Simulation summary

formula, symmetry, system, theory, remark, result
Ni3S2, Cmcm, -, PBEsol, -, electronic DOS in a window of about ±0.2 eV centered on the Fermi energy 0.767 states/eV per atom
TlAlPAs, I41md, -, PET-OMat-S (machine-learned potential), -, V/N 21 Å³ per atom
MgGeAs2, I-42d, -, r2SCAN, -, V/N 25 Å³ per atom
delafossite AgAlO2, R-3m, -1.5% uniaxial strain along [11-20], r2SCAN, doubtful, directionally averaged hole effective mass (harmonic mean) 1.099 m₀
SiI3At, Pmn21, at 2 GPa, HSE06+D3, -, V/N 38 Å³ per atom
MoCu3, Pmmn, -, PBEsol, -, V/N 12 Å³ per atom
ZrClI3, P63mc, -, vdW-DF, -, V/N 48 Å³ per atom
Cd4PbTe5, R-3m, -, MACE-MPA-0 (machine-learned potential), -, V/N 30 Å³ per atom
C4H5IN2O, P-1, -4.5% biaxial strain in the (010) plane, HSE06+D3, -, computed energy gap 4.6 eV
LaZnP, P63/mmc, -, PBEsol, -, B_0 91 GPa
Cs3Cu2I, P4/mmm, on the lattice of Cs3Au2I, WC, -, computed energy gap 0.6 eV
C4H8N2O3, P21, at 3 GPa, HSE06+D3, -, distance from O to its farthest first-shell neighbor 1.260 angstrom; volume change -9.658 %